DFT results

## the reaction 6 Al(CH3CH(CH2)CH3)3(g) + Ru(chd)(CO)3(g) → RuAl6(s) + C6H6(g) + 9 CH3CH(CH3)CH3(g) + 9 CH3C(CH2)CH3(g) + 3 CO(g) + H2(g), chd: 1,3-cyclohexadiene
rev-vdW-DF2 results
remark: this method missed its lab check, putting depositions too far uphill
ΔE_el for the reaction: 0.25 eV
Gibbs free energy change at 200 °C for gaseous reactants and products each at 1 bar: -11.84 eV
Gibbs free energy change at 300 °C for gaseous reactants and products each at 1 bar: -14.16 eV
Gibbs free energy change at 400 °C for gaseous reactants and products each at 1 bar: -16.46 eV

## amorphous indium gallium zinc oxide with an atomic ratio of In:Ga:Zn = 1:3:2, Ga atom (neighbours O at 1.83, 1.83, 1.92 and 2.02 Å; nearest metal Zn at 2.89 Å; 2.49 Å from the defect) at an O vacancy (charge +2; the missing O was bonded to 1 In and 3 Ga; nearest metals Ga at 2.2 Å, In at 2.3 Å, Ga at 2.5 Å, Ga at 2.6 Å and Ga at 3.0 Å)
DFT (r2SCAN) results
remark: not checked against measurements; a learned potential made the glass; without the cell's charged background, about 0.2 eV higher per unit of positive charge; with the core hole its sign may differ
initial-state contribution to the Ga 1s binding energy shift from the average over Ga atoms in the defect-free film: 0.65 eV
Ga 1s binding energy shift without final-state effects, relative to the same atom in the absence of the defect: 0.51 eV